DFT results

## model 3 of the polar SiO₂/4H-SiC interfaces, mean line of the regular C atoms inside the 4H-SiC in a stack
PBEsol on HSE06 geometries results
remark: one small model of the interface
site-to-site standard deviation of the initial-state C 1s binding energy shift: 0.09 eV

## glassy InGaZnO₄, Zn atom (bonded to 4 O; 3.04 Å from the defect) at an O vacancy holding two H (charge +2; as one H on metal and a hydroxyl; the missing O was bonded to 3 In; nearest metals In at 2.0 Å, In at 2.1 Å, In at 2.3 Å, Zn at 3.1 Å and In at 3.2 Å)
DFT (r2SCAN) results
remark: not checked against measurements; a learned potential made the glass; without the cell's charged background, about 0.2 eV higher per unit of positive charge; with the core hole its sign may differ
Zn 1s XPS binding energy shift (initial-state approximation) referenced to the mean of all Zn sites in the defect-free film: 0.21 eV
initial-state Zn 1s core-level shift (CLS) from the same atom's binding energy in the pristine structure: 0.13 eV

## trigonal Ni₂Al₃ (P-3m1), Cu substituting for Ni
r²SCAN + defect scattering theory results
remark: not checked against measurements
Δρ0,avg/c in the dilute limit: 1.13 μΩ cm per at.%
a-axis residual resistivity per atomic percent in the dilute limit: 0.870 μΩ cm per at.%
out-of-plane (c-axis) residual resistivity per at.%, dilute limit: 1.65 μΩ cm per at.%

## gaseous IrCp(C2H4)(CO), name: carbonyl(cyclopentadienyl)(ethylene)iridium
ωB97X-D3(BJ) results
zero-point vibrational energy (ZPVE): 4.061 eV

## the reaction Ru(acac)2(CO)* → Ru(acac)(CO)* + acac* on Ru(0001), acac: acetylacetonate
harmonic transition-state theory on r²SCAN+rVV10//rev-vdW-DF2 results
remark: the same calculation in rev-vdW-DF2 missed its lab check on barriers
log10 of the forward rate coefficient in s⁻¹ at 200 °C: 7.0
log10 of the forward rate coefficient in s⁻¹ at 300 °C: 8.0
log10 of the forward rate coefficient in s⁻¹ at 400 °C: 8.8
log10 of the reverse rate coefficient in s⁻¹ per surface site at 300 °C, for unit coverages of the reacting species: 8.5

## Si(100)-(2×1), with one Cl on each dimer atom, surface Cl atom (bonded to Hf of the adsorbate; 0.9 Å below the adsorbate-free surface's top heavy atom) beside reacted Hf(OMe)4 (turned into C4H12Cl2HfO4 (with Cl2 from the slab, on Si)), coverage 0.85 per nm²
r²SCAN on r²SCAN+rVV10 geometries results
remark: other products may be lower
initial-state Bader charge of Cl (no core hole): -0.70 e
final-state Bader charge of Cl, including the core-hole charge: -0.03 e

## oxidation of the germanium–hydrogen bond of GeF₃-H with H₂O₂ in aqueous medium, 3 further explicit waters, etchant at 1 mol/L, multistep oxidation
r²SCAN-D4/SMD//B3LYP-D4 results
remark: this method missed its lab check
Gibbs free energy of the reactant complex relative to the separated reactants at 25 °C: 32.3 kJ/mol
Gibbs energy of the first transition state relative to the separated reactants (2 Ge-O bonds form, 25 °C): 45.4 kJ/mol
Gibbs energy change from the separated reactants to the first intermediate (adduct) at 25 °C: 0.8 kJ/mol
Gibbs free energy of the second intermediate (adduct) relative to the separated reactants at 25 °C: 16.8 kJ/mol
Gibbs energy of the third transition state relative to the separated reactants (H-O forms, Ge-H breaks and O-O breaks, 25 °C): 57.0 kJ/mol
ΔG(separated reactants → product complex) at 25 °C: -389.8 kJ/mol

## bilayer of MoSSe (S-Mo-Se from the bottom) on MoSSe (Se-Mo-S from the bottom) sliding from AbA BaB to AbA CbC stacking, sites lettered from the bottom, anions in capitals
DFT (LDA) results
remark: not checked against measurements; the LDA lacks long-range dispersion
AbA BaB interlayer binding energy: 12.97 meV/Å²

## amorphous 1:3:2 indium-gallium-zinc oxide, Zn atom (bonded to 4 O; 3.50 Å from the defect) (the higher in coupling of 2 such) at an O vacancy holding one H (charge -1; as H on metal; the missing O was bonded to 3 Ga; nearest metals Ga at 1.4 Å, In at 2.1 Å, Zn at 2.4 Å, Ga at 3.3 Å and Ga at 3.4 Å)
LAK on r²SCAN geometries results
remark: such values missed their lab check; a learned potential made the glass; metals trap two of the electrons, and in HSE06 such forms are almost never as stable as charge +1; the sign means little, as η is near 1
⁶⁷Zn quadrupole coupling constant (C_Q): 30.0 MHz

## amorphous 10:1:1 indium-gallium-zinc oxide, O atom (bonded to 4 In; 3.52 Å from the defect) at an O vacancy holding two H (charge +2; as one H on metal and a hydroxyl; the missing O was bonded to 4 In; nearest metals In at 2.1 Å, In at 2.2 Å, In at 2.3 Å, In at 2.3 Å and In at 3.4 Å)
DFT (r2SCAN) results
remark: such values missed their lab check; a learned potential made the glass
C_Q (e²qQ/h) of ¹⁷O: 2.02 MHz
asymmetry parameter η of the electric field gradient tensor: 0.79

## gas-phase reaction HfF3(OH) → HfF2(OH) + F
PBE0-D3(BJ) results
remark: not checked against measurements
bond dissociation enthalpy (BDE) at 298 K: 649.0 kJ/mol
entropy of reaction at 298 K and 1 bar: 144 J/(mol K)

## V_O+2H complex in a-In₂O₃, mean over sites
HSE06 (relaxed in HSE06) results
remark: a learned potential made the glass; not checked against measurements
ΔE per H for filling the vacancy from H₂(g), q = +2 (empty) → 0 (filled), EF = E_CBM (negative = favorable): 0.97 eV

## amorphous HfO₂ with 6.7 OH/nm², reaction O-H* + Hf(NMe2)4 → O-Hf(NMe2)3* + HNMe2 (Hf(NMe2)4 = tetrakis(dimethylamido)hafnium) at a full inhibitor layer of butylamine (bound by BuNH2 + OH* → C4H10N* + H2O; 4.2 per nm²), 1.19 nm² cell, gas at 10 Pa
transition-state theory on rev-vdW-DF2//r²SCAN+rVV10 results
remark: not checked against measurements; a surface atom is drawn up, over an unknown barrier; an unconfirmed saddle; one patch of a glass that a learned potential made; with estimated vibrations
log10 of the net rate per site in s⁻¹ at 150 °C, ignoring competing reactions: -28.8
log10 of the net rate per site in s⁻¹ at 250 °C, ignoring competing reactions: -24.4
log10 of the net rate per site in s⁻¹ at 350 °C, ignoring competing reactions: -21.3

## an isolated pair of neutral V and Zr atoms, lowest electronic state found, head-on collision, by centre-of-mass energy
scalar-relativistic PBE0 results
remark: not checked against measurements
distance of closest approach r0 at E = 1 eV: 1.629 Å
distance of closest approach r0 at E = 3 eV: 1.559 Å
distance of closest approach r0 at E = 10 eV: 1.423 Å
distance of closest approach r0 at E = 30 eV: 1.245 Å
distance of closest approach r0 at E = 100 eV: 1.015 Å
distance of closest approach r0 at E = 300 eV: 0.802 Å

## gaseous Cl2, name: chlorine
binary-encounter-Bethe (BEB) theory on Hartree-Fock orbitals with an ωB97M-V threshold results
remark: not checked against measurements
σ_ion (total, electron impact, 100 eV): 6.11 Å²
σ_ion (total, electron impact, 200 eV): 4.73 Å²
σ_ion (total, electron impact, 500 eV): 2.71 Å²
σ_ion (total, electron impact, 1000 eV): 1.63 Å²

## an adlayer of NH2 on Ir(211), 1.09 nm² cell
rev-vdW-DF2 results
remark: at best metastable in rev-vdW-DF2
mean formation energy per adsorbate at 14.6 per nm², against NH₃(g) and H₂(g): 0.06 eV

## amorphous In-Zn oxide (In:Zn = 2:1), O atom (bonded to 2 In and 2 Zn; 2.75 Å from the defect) at an O vacancy holding one H (charge +1; as H on metal; the missing O was bonded to 3 In and 1 Zn; nearest metals Zn at 2.2 Å, In at 2.2 Å, In at 2.3 Å, In at 2.3 Å and Zn at 3.4 Å)
DFT (r2SCAN) results
remark: such values missed their lab check; a learned potential made the glass
C_Q (e²qQ/h) of ¹⁷O: -2.95 MHz
asymmetry parameter η of the electric field gradient tensor: 0.31

## a-In-Ga-O (cation ratio In:Ga = 1:2), O atom (bonded to 2 In and 2 Ga; 3.55 Å from the defect) at an O vacancy (charge 0; the missing O was bonded to 1 In and 2 Ga; nearest metals Ga at 1.4 Å, Ga at 2.0 Å, In at 2.1 Å, Ga at 3.4 Å and Ga at 3.4 Å)
DFT (r2SCAN) results
remark: such values missed their lab check; a learned potential made the glass
C_Q (e²qQ/h) of ¹⁷O: -3.48 MHz
asymmetry parameter η of the electric field gradient tensor: 0.12

## the reaction CNH* → CN* + H* on Mo(111)
harmonic transition-state theory on RPBE//rev-vdW-DF2 results
log10 of the forward rate coefficient in s⁻¹ at 200 °C: 4.3
log10 of the forward rate coefficient in s⁻¹ at 300 °C: 5.9
log10 of the forward rate coefficient in s⁻¹ at 400 °C: 7.0
log10 of the reverse rate coefficient in s⁻¹ per surface site at 300 °C, for unit coverages of the reacting species: -0.5

## clean TiN(100), reaction Ru(tmm)(CO)3 → Ru(tmm)(CO)2* + CO* (Ru(tmm)(CO)3 = tricarbonyl(trimethylenemethane)ruthenium) at a full inhibitor layer of ethanethiol (bound by EtSH → C2H5S* + ½ H2; 5.0 per nm²), less one molecule per cell,, 1.78 nm² cell, gas at 10 Pa
transition-state theory on r²SCAN+rVV10 results
remark: not checked against measurements; a higher saddle may lie on the way; from a constrained structure, not a true saddle; with estimated vibrations
log10 of the pre-exponential factor for the reaction from the adsorbed state in s⁻¹ at 250 °C: 13.1
log10[k(250 °C)/s⁻¹] for the adsorbed precursor state reacting: -10.1

## gaseous Ni(EtCp)H, name: (ethylcyclopentadienyl)hydridonickel
ωB97M-V//ωB97X-D3(BJ) results
energy of the optimised anion relative to the vertically formed anion: -0.15 eV

## dangling bond of N3≡Ga• type near the SiO₂ interface with both polar faces of GaN, 0.6 Å into the GaN from interface 1, the Ga face, (0001), of GaN against SiO2
TASK results
remark: one site in one model; shallow levels aren't counted
stable charge state at the VBM of GaN: 1 e
equilibrium charge state with EF at the conduction band edge of GaN: 0.00 e

## amorphous 1:1:4 indium-gallium-zinc oxide, Zn atom (bonded to 4 O; 3.80 Å from the defect) at an O vacancy holding one H (charge -1; as H on metal; the missing O was bonded to 1 Ga and 2 Zn; nearest metals Ga at 1.9 Å, Zn at 2.0 Å, Zn at 2.5 Å, Zn at 3.5 Å and Zn at 3.6 Å)
DFT (r2SCAN) results
remark: such values missed their lab check; a learned potential made the glass; metals trap two of the electrons, and in HSE06 such forms are almost never as stable as charge +1; includes a lasting rearrangement of the glass
⁶⁷Zn quadrupole coupling constant (C_Q): -22.4 MHz
asymmetry parameter η of the electric field gradient tensor: 0.75

## zircon-type HfSiO₄, P substituting for Si, charge -2, spin 1/2, about C1 symmetry
PBEsol on HSE06 geometries results
remark: this charge is never the stable one
total net spin on hafnium atoms: 0.09 electrons
total net spin on oxygen atoms: 0.40 electrons
total net spin on phosphorus atoms: 0.46 electrons
total net spin on silicon atoms: 0.05 electrons

## hydroxylated m-ZrO₂(-111) slab with 4.5 bridge-bonded OH per nm² of surface, surface Zr atom (bonded to 6 O, and to N of the adsorbate; 1.7 Å below the adsorbate-free surface's top heavy atom) beside the adsorbed product of the step OH* + aniline → NHPh* + H2O, coverage 0.75 per nm²
r²SCAN+rVV10 results
remark: the product may have lower forms
smallest bond length d(Zr–O): 2.09 Å
longest Zr–O bond length: 2.35 Å
interatomic distance of the Zr-N bond (substrate to adsorbate): 2.17 Å

## bare C54-TiSi2(001), surface Ti atom (bonded to 8 Si, and to F of the adsorbate; 0.1 Å above the adsorbate-free surface's top heavy atom) beside intact adsorbed MoF6, coverage 0.64 per nm²
r²SCAN+rVV10 results
remark: the thin slab distorts; the surface is metastable, as it has a lower form; partly dissociated, with a bond stretched by over 18%; at best metastable, as a reacted form is lower; a bond of the surface opens
smallest bond length d(Ti–Si): 2.56 Å
longest Ti–Si bond length: 2.96 Å
interatomic distance of the Ti-F bond (substrate to adsorbate): 2.10 Å

## hydroxylated MgO(111), with 13.1 bridging OH per nm², band of the rock of CH3 bonded to Si (the 2nd highest in wavenumber of 3 such; 2 modes per cell) at the reacting site after the step O-H* + SiMe3(NMe2) → O-SiMe3* + HNMe2, 0.9 nm² cell
DFT-PBEsol results
remark: not checked against measurements; the product may have lower forms
out-of-plane IR intensity per cell: 0.0 km/mol

## amorphous Si3N4 with 4.3 NH2 and 4.3 NH per nm², reaction [CHO2]* + Mo(CO)6 → [CHO2]Mo(CO)5* + CO at a full inhibitor layer of HCOOH (bound by HCOOH + NH2* → CHO2* + NH3; 4.3 per nm²), 1.16 nm² cell
rev-vdW-DF2//r²SCAN+rVV10 results
remark: not checked against measurements; its edge-sharing tetrahedra may be unusually reactive; one patch of a glass that a learned potential made; the slab has a lower form
final-state energy with products adsorbed, relative to reactants at infinite separation: 0.39 eV

## Co (P63/mmc), cleavage through a sheet of Ga on Co sites in the (0001) plane, 4.78 Ga per nm² or 1 per 4 primitive cells of the plane, neutral cell, cut between atomic planes 1.98 Å apart
DFT-PBEsol results
cohesive stress at a rigid separation of 0.25 Å: 25.9 GPa
cohesive stress at a rigid separation of 0.45 Å: 32.2 GPa
cohesive stress at a rigid separation of 0.52 Å: 32.6 GPa
cohesive stress at a rigid separation of 0.65 Å: 31.6 GPa
cohesive stress at a rigid separation of 0.9 Å: 26.8 GPa
cohesive stress at a rigid separation of 1.4 Å: 15.6 GPa

## polar orthorhombic (Pca21) HfO2 with Bi on 12.5% of the cation sites and compensating vacancies on 3.12% of the O sites, stress-free, one quasi-random Hf28Bi4O62 cell, single domain, axis 1 the long one and 3 along the polarization as counted from fluorite
hybrid DFT (HSE06) results
remark: not checked against measurements
33 component of the piezoelectric stress tensor e: -1.49 C m⁻²
31 component of the piezoelectric stress tensor e: -2.40 C m⁻²
32 component of the piezoelectric stress tensor e: -1.51 C m⁻²
15 component of the piezoelectric stress tensor e: -0.52 C m⁻²
24 component of the piezoelectric stress tensor e: 0.42 C m⁻²

## gas-phase dissociative ionization e⁻ + SiMe2(OSiH3) → SiMe(OSiH3)⁺ + CH3 + 2 e⁻
ωB97M-V//ωB97X-D3(BJ) results
remark: not checked against measurements
thermodynamic threshold energy at 0 K: 10.11 eV

## W_Al substitution at the Σ5 (210)[001] STGB in Cu3Au-type Al₃Sc, 0.89 solute atoms per nm²
RPBE results
remark: not checked against measurements
most-stable-site segregation energy, bulk Al₃Sc same-site reference, negative when bound: -0.74 eV